Computed values

DFT-PBEsol gives Nb$_3$Pb$_2$Ta$_3$ (R32, No. 155) a ρ$_{calc}$ of 13.73 g/cm3, a mean nearest-neighbour distance of 2.729 angstrom, a length of lattice vector a of 7.499 angstrom, a cell length c of 9.212 angstrom and a mean distance d$_{avg}$ of the 12 nearest atoms from the Pb site of 2.967 angstrom. DFT-PBE gives As$_2$F$_{12}$LiNa (R$\bar{3}$m, No. 166) (P = 4.5 GPa) a cell volume per atom of 13.8 Å3/atom.